With PBEsol, we obtain for monoclinic Pb3MoO6 (C2/m, no. 12) a volume of 15 Å³ per atom.
Calculations on tetragonal Hf8NiPd (P4/mmm, no. 123) (uniaxially strained by +1% along [110]) with PBEsol yield a volume of 20 Å³ per atom.
Calculations on RuNiPtAl (F-43m) with PET-OMat-S (machine-learned potential) (remark: without LO-TO splitting) yield a top optical phonon of 251 cm⁻¹.
Calculations on monoclinic Cu4CoSi2S7 (C2, no. 5) with PBEsol (remark: not the ground state) yield a net moment of 0.2 μB per atom.
With PET-OMat-S (machine-learned potential), we obtain for NbB4 (Immm) a volume of 9 Å³ per atom.
Calculations on trigonal Hf2PdNi3Al2 (P3m1, no. 156) (uniaxially strained by -1% along [11-20]) with r²SCAN yield a volume of 15 Å³ per atom.
Calculations on InBiS2 (C2/m) (at 3 GPa) with PBEsol yield a volume of 24 Å³ per atom.
Calculations on cubic NiSn (Pm-3m, no. 221) with LDA yield a density of states within about 0.2 eV of the Fermi level of 0.558 states/eV per atom and a mean Fermi velocity of 6.063 10⁵ m/s.
With PBEsol, we obtain for monoclinic Ba2InGaO5 (Cm, no. 8) a calculated band gap of 1.9 eV.
With r²SCAN, we obtain for rhombohedral Mg3VIr4 (R-3m, no. 166) a density of states within about 0.2 eV of the Fermi level of 0.404 states/eV per atom.
Calculations on orthorhombic Mg4PdRh (Cmmm, no. 65) with HSE06 yield a density of states within about 0.2 eV of the Fermi level of 0.273 states/eV per atom.
Calculations on tetragonal MoRu2Ni (P4/mmm, no. 123) with rSCAN yield a density of states within about 0.2 eV of the Fermi level of 0.644 states/eV per atom and a mean Fermi velocity of 4.711 10⁵ m/s.